DFT results

With SevenNet-l3i5 (machine-learned potential), we obtain for trigonal VMoN2 (space group P-3m1) (+2% strain applied along the [0001] axis) a volume of 9.6 Å³ per atom.
Calculations on rhombohedral Ti3WCo8 (space group R3m) with PET-OMat-S (machine-learned potential) yield a volume of 12.1 Å³ per atom.
Calculations on rhombohedral Ca2Hg3Sn (space group R-3m) (at the lattice parameters of Ca2Hg3Ge) with PBE+D3(BJ) yield a calculated band gap of 0.00 eV.
With AM05, we obtain for B1 HfC a density of states within about 0.2 eV of the Fermi level of 0.146 states/eV per atom, a Drude plasma energy (mean over directions) of 3.570 eV and a resistivity times mean free path, ρλ (mean over directions) of 26.66 10⁻¹⁶ Ω m².
With PET-OMat-S (machine-learned potential), we obtain for LuCrO3 (space group Pnma) (+3% biaxial strain in the (001) plane, other dimensions held) (remark: not the ground state) an energy relative to the unstrained cell of 25.24 meV/atom and a mean in-plane stress, positive in tension of 11.42 GPa.
Calculations on a nanosheet of WMoS2Se2 with HSE06 hybrid DFT yield a calculated smallest direct gap of 2.063 eV.
Calculations on hexagonal VSe (space group P63mc) with SCAN (remark: doubtful: it includes the strain energy of another functional's geometry) yield an energy relative to the rocksalt structure of 266.3 meV/atom.
Calculations on trigonal Al4TeSe2S (space group P3m1) with PBE+D3(BJ) yield a hole mass (harmonic mean over directions) of 0.309 m_e, a shear modulus (Hill average) of 18.54 GPa, a Young's modulus (Hill average) of 46.23 GPa, an elastic constant C11 of 90.15 GPa and an elastic constant C12 of 23.72 GPa.